At the harmonic transition-state theory on rev-vdW-DF2 level, CHCHC dissociation into CHC and CH on the Si-terminated (011) surface of IrSi (lattice axes b < a < c) (remark: this method missed its lab check on barriers; the barrier may be far too high, as the path may not begin at the reactant's lowest pose) shows a log10 of the rate constant of the forward reaction in s⁻¹ at 200 °C of -5.3, a log10 of the rate constant of the forward reaction in s⁻¹ at 300 °C of -2.1, a log10 of the rate constant of the forward reaction in s⁻¹ at 400 °C of 0.1 and a common logarithm of the rate constant of the back reaction in s⁻¹ per site, at 300 °C and unit coverages of 8.0.

At the rev-vdW-DF2 level, an ordered monolayer of the carboxylic acid C12H22O2 (R-COOH → RCOO* + H*, R = undec-10-enyl, H* on a surface anion) on bare α-Al2O3(0001) slab (2.56 molecules/nm², 1 per cell) (remark: this kind of calculation missed its lab check; such changes were mostly too negative) shows a work function change upon coating (vacuum level shift, no band bending) of -1.07 eV.

According to r2SCAN ΔSCF on r2SCAN+rVV10 geometries, an N atom (in a molecule with no bond to the surface; bonded to 2 C and Sn; accepting an H bond from O) of intact adsorbed Sn(NMe2)4 on amorphous SiO2 with a surface OH density of 4.1 nm⁻² (areal coverage of 0.69 per square nanometer) (remark: not checked against measurements; one small patch, and a learned potential made the glass; the surface is metastable, as it has a lower form; at best metastable, as a reacted form is lower) has a shift in N 1s binding energy from that of N bonded to 2 C and Sn in tetrakis(dimethylamido)tin(IV) vapour of 1.35 eV, an initial-state N 1s binding-energy shift vs. N bound to 2 C and Sn in gas-phase TDMASn of 2.01 eV and a final-state (screening) part of the N 1s shift (relative to N bonded to 2 C and Sn in gaseous Sn(NMe2)4) of -0.66 eV.

At the optB88-vdW//rev-vdW-DF2 level, Ir(C2H4) adsorbed on Ir(111) already carrying 3.9 I adatoms per square nanometre (1.03 nm² of surface per periodic cell) (remark: the same calculation in rev-vdW-DF2 missed its lab check on clean surfaces) shows an E_form (ref. Ir(s), CH4(g), H2(g)) of 2.01 eV and a ΔΔE_ads vs. clean surface (positive = weaker binding) of -0.02 eV.

At the a collision-limit estimate on ωB97M(2)//PBE0-D3(BJ) level, the gas-phase reaction Sc(SiMe3)3 → Sc(SiMe3)2 + SiMe3 (remark: not checked against measurements) shows an upper limit of log10 k∞ (k∞ in s⁻¹) at 200 °C of -3.6, an upper limit of log10 k∞ (k∞ in s⁻¹) at 300 °C of 0.6 and an upper limit of log10 k∞ (k∞ in s⁻¹) at 400 °C of 3.5.

According to r2SCAN+rVV10, the reaction [C4H3N]H* + HfCp(NMe2)3 → [C4H3N]Hf(C5H5)(NMe2)2* + HNMe2 (HfCp(NMe2)3 = (cyclopentadienyl)tris(dimethylamido)hafnium) at a full inhibitor layer of pyrrole (bound by pyrrole → C4H4N* + ½ H2; 4.7 per nm²), less one molecule per cell, on bare W(110) slab (cell footprint 1.48 nm²) (remark: not checked against measurements) has an energy change of reaction from isolated reactants to adsorbed products of -0.75 eV and an overall reaction energy, separated reactants to separated products of -0.39 eV.

At the DFT-HSE06 level, interstitial As in InAl7N8 (Cm) (an ordered alloy) shows a d_min(As–N), q = +3 of 1.86 Å, a d_min(As–N), q = +1 of 1.73 Å, a d_min(As–N), q = 0 of 1.79 Å and a d_min(As–N), q = -1 of 1.86 Å.

At the ωB97X-D3(BJ) level, gaseous TiF(OH) (name: fluoro(hydroxo)titanium) shows a r(Ti-F) of 1.825 Å, a r(Ti-O) of 1.814 Å and a θ_F-Ti-O of 152 deg.

According to ωB97M-V//ωB97X-D3(BJ), gaseous Hf(OMe)3 (name: trimethoxohafnium) has a Hf 5d component of the MO emptied upon vertical ionization of 53 %, a Hf 6s component of the MO emptied upon vertical ionization of 42 %, a hole-orbital weight outside the occupied free-atom shells (vertical ionization) of 5 % and an RMS radius of the orbital vacated by vertical ionization of 1.7 Å.

According to optB88-vdW//rev-vdW-DF2, the reaction Si2* → 2 Si* on Si-terminated tetragonal MoSi2(112) (remark: not checked against measurements; the surface itself rearranges) has a reaction energy with each species adsorbed separately of 0.17 eV.

At the HSE06 ΔSCF on r2SCAN geometries level, an In atom (with a share of the trapped electrons; neighbours O at 2.12, 2.15, 2.27 and 2.39 Å; nearest metal In at 2.96 Å; 1.67 Å from the defect) at an O vacancy (charge 0; the missing O was bonded to 2 In and 1 Ga; nearest metals In at 1.7 Å, In at 1.9 Å, Ga at 2.3 Å, In at 3.3 Å and In at 3.7 Å) in amorphous indium gallium zinc oxide with an atomic ratio of In:Ga:Zn = 3:1:2 (remark: not checked against measurements; a learned potential made the glass; it may ionize in a larger cell) shows an In 3d core-level shift (CLS) from the mean In binding energy in the pristine film of -0.71 eV.

At the rev-vdW-DF2 on r2SCAN+rVV10 geometries level, the reaction P-O + NH3 → P-NH2 + H-O of one molecule with one P-O bond in BPSG (Si28B6P4O75 model, Si:B:P = 14:3:2) (cleavage of one 1.56 Å bond chosen for a low-lying transition state, between an attacked P bonded to 4 O and a leaving O bonded to 1 B and 1 P with a bond angle of 110°) (remark: barely checked against measurements; the glass is a bond-switching model; other bonds change too; probably about 0.2 eV too low, to judge by coupled cluster on molecules; the highest of 2 saddles; includes a lasting rearrangement of the glass) shows a transition-state energy relative to the gas-phase molecule and pristine glass of 0.98 eV.

At the RPBE on r2SCAN+rVV10 geometries level, a tetragonal PbTiO3(001) film (space group P4mm) between two short-circuited IrO2-terminated SrIrO3(001) electrodes (17 cation layers, PbO-terminated, cubic perovskite SrIrO3 strained to match the film, abrupt interfaces, single domain) (remark: the same calculation in HSE06 missed its lab check; a band edge is near the Fermi level in r2SCAN+rVV10, so carriers may spill into the film) shows an n-type SBH (polarization away from the interface) of 0.98 eV, an n-type Schottky barrier with polarisation pointing towards the interface of -0.04 eV, a hole barrier Φh at the interface with negative bound polarization charge of 0.76 eV and an EF − EV at the interface that the polarisation points towards of 1.78 eV.

At the HSE06 (partly with r2SCAN force constants) + T-matrix and Boltzmann transport level, a N interstitial defect in β-SiC (charge 0, 1 unpaired e⁻, defect conc. 1E20/cm³) (remark: the same calculation in r2SCAN missed its lab check; leaves out scattering by the defect's spin or reorientation; may not be converged in the phonon mesh; from a small supercell, whose images affect the defect strongly) shows a lattice thermal conductivity at 300 K with a boundary scattering length of 20 nm of 31.3 W m⁻¹ K⁻¹, a lattice thermal conductivity at 300 K with a boundary scattering length of 100 nm of 69.0 W m⁻¹ K⁻¹ and a lattice thermal conductivity at 300 K with a boundary scattering length of 1000 nm of 116 W m⁻¹ K⁻¹.

According to DFT-r2SCAN, Ta solute at the Σ3 (112)[1-10] STGB in fcc Rh (solute coverage of one atom per 0.71 nm²) (remark: this method missed its lab check) has a segregation energy at the preferred site with respect to the substitutional position in bulk Rh (negative = exothermic) of 0.10 eV.

At the r2SCAN+rVV10 level, the reaction B-C + HF → B-F + H-C of one molecule with one B-C bond in amorphous Si28B24N54C8H10 cell representing SiBCN with 8 at.% H (one reaction site chosen for its low-lying saddle point, scissile bond 1.55 Å, target B with a first shell of 2 N and 1 C, leaving C with 3 B and 1 Si at 93°, 99° and 105° to the scissile bond) (remark: not checked against measurements; the glass is a bond-switching model; this glass's gap and easiest reactions may be those of defects) shows an energy of the unreacted molecule adjacent to the bond vs. the isolated molecule and guest-free glass of -0.88 eV.

According to DFT-HSE06, In-doped wurtzite GaN with In on 4.17% of cation sites (no applied stress, one SQS realization with cell contents Ga46In2N48, uniformly poled (one domain)) (remark: not checked against measurements) has an e33 of 0.79 C/m², an e31 of -0.43 C/m², an e15 of -0.30 C/m² and a piezoelectric modulus e31,f of a laterally clamped film of -0.62 C/m².

According to transition-state theory on HSE06-D3(BJ)//r2SCAN+rVV10, the reaction [C6H6N]* + TiCl4 → Cl* + [C6H6N]TiCl3 at a full inhibitor layer of aniline (bound by aniline + OH* → C6H6N* + H2O; 2.7 per nm²) on amorphous TiO2 with 4.1 OH per nm² (1.46 nm² cell, gas at 10 Pa) (remark: not checked against measurements; a lower path may exist; from a constrained structure, not a true saddle; one patch of a glass that a learned potential made; the products lie above the transition state; the top may be a constrained point on the way into the layer; with estimated vibrations) has a log10 of the rate constant from the adsorbed state in s⁻¹ at 250 °C of -2.4.

At the optB88-vdW//r2SCAN+rVV10 level, the reaction MoOF4 → MoOF3* + F* at a full inhibitor layer of acetylacetone (enol) (bound by Hacac → C5H7O2* + ½ H2; 3.3 per nm²) on bare Mo(110) slab (cell footprint 1.54 nm²) (remark: not checked against measurements; other bonds change too) shows an energy change of reaction from isolated reactants to adsorbed products of -0.71 eV.

According to CCSD(T)//ωB97M-V, the gas-phase reaction Se(NMe2)2 + NH3 → Se(NH2)(NMe2) + HNMe2 (remark: not checked against measurements; the barrier from the reactants' complex may be much higher) has an enthalpy of activation, ΔH‡, at T = 298 K for a single step, with separated reactants as the zero of enthalpy of 135.3 kJ/mol.

At the HSE06 (partly with r2SCAN force constants) + T-matrix and Boltzmann transport level, Ta on Si's site in beta-Si3N4 (P63/m) (charge +1, no free-carrier scattering, 1e20 defects/cm³) (remark: the same calculation in r2SCAN missed its lab check on dopants that give free carriers; this method makes the pure crystal's conductivity far too high) shows a mean inverse phonon lifetime at 2 THz from the defect mass difference alone of 6.2 ns⁻¹, a mean inverse phonon lifetime at 3 THz from the defect mass difference alone of 84 ns⁻¹, a mean inverse phonon lifetime at 4 THz from the defect mass difference alone of 360 ns⁻¹, a mean inverse phonon lifetime at 6 THz from the defect mass difference alone of 150 ns⁻¹, a mean inverse phonon lifetime at 8 THz from the defect mass difference alone of 84 ns⁻¹ and a mean inverse phonon lifetime at 12 THz from the defect mass difference alone of 71 ns⁻¹.

At the RPBE//r2SCAN+rVV10 level, the etch step *OH + *OH → *O + H2O(g) (H2O forming from OH and a neighbouring OH; once the site has reacted with 2 HF) on bare a-HfO2 (simulation cell with a 1.19 nm² cross-section parallel to the surface) (remark: not checked against measurements; one patch of a glass that a learned potential made; the initial surface may have a lower form) shows a ΔE_rxn (to separated products) of 1.38 eV and an energy change of the surface reaction up to the adsorbed products, without desorption of 0.85 eV.

According to ωB97M-V//ωB97X-D3(BJ), the gas-phase dissociative electron attachment e⁻ + GaMe2(nBu) → GaMe2 + nBu⁻ (remark: not checked against measurements) has a thermochemical threshold Eth(0 K) of 3.10 eV.

According to DFT-PBEsol, wurtzite Al0.75Sc0.25N with B on 8.33% of the cation sites ((0001) film at +2% biaxial strain, one quasi-random Al32Sc12B4N48 cell, single domain) (remark: not checked against measurements) has an e33 of 3.07 C/m², an e31 of -0.55 C/m², an e15 of -0.13 C/m² and a piezoelectric modulus e31,f of a laterally clamped film of -2.61 C/m².